Simulation summary

- Bi2TeO6 [Cmce, #64]: r²SCAN average volume per atom 13.4 Å3/atom